{"compound": "amorphous In-Ga-Zn oxide (In:Ga:Zn = 4:1:1)", "system": "In atom (with a share of the trapped electrons; neighbours O at 2.16, 2.23, 2.37 and 2.38 Å; nearest metal In at 2.97 Å; 3.39 Å from the defect) at interstitial H (charge -1; as a hydroxyl; nearest metals In at 2.4 Å, Zn at 2.6 Å, In at 2.8 Å, In at 2.8 Å and In at 3.1 Å)", "method": "r2SCAN", "remark": "such values missed their lab check, which had only other elements; a learned potential made the glass; metals trap two of the electrons, and in HSE06 such forms are almost never as stable as charge +1; includes a lasting rearrangement of the glass; the sign means little, as η is near 1", "nuclear quadrupole interaction constant C_Q(¹¹⁵In) [MHz]": 221, "quadrupole asymmetry parameter η": 1}